First-principles data

Crystal, Symmetry, System, Theory, Remark, Conduction-band effective mass [m_e]
YScInN3, I4mm, -, PBEsol, doubtful, 0.28
SnPtS4, P2/m, -, PBE+D3(BJ), -, 0.49
Sc2InAlN4, C2/m, -, PBEsol, doubtful, 0.59
MoSeTe, Cm, -, r2SCAN+rVV10, doubtful, 0.61
Mn2ZrSnO6, R3, -, PBE, not the ground state, 0.36
SnGe3S2Se2, Pm, -, rVV10, -, 0.33
MgZnSe2, P3m1, -, PBE, -, 0.13
InAl2P2As, P3m1, -, PBEsol, -, 0.34
AlGaI6O18, P3, -, r2SCAN+D3(BJ)-ATM, -, 0.80
MgCdSeS, Cm, -, PBEsol, -, 0.15
3R-molybdenum(IV) sulfide, R3m, "nanosheet, 1 layer thick", r2SCAN+D3(BJ)-ATM, -, 0.43
InGaS2, R3m, -, r2SCAN+D4, -, 0.18
Bi2Sb4Se6Te3, C2/m, -, PBE+D3(BJ), doubtful: the gap is so narrow that the bands may be inverted, 0.12
GeBiSbTe4, R3m, -, rev-vdW-DF2, -, 0.12
PbSi2N4, Pm, -, PBEsol, -, 0.33
ScIn3Al2N6, Cm, -, r²SCAN, -, 0.22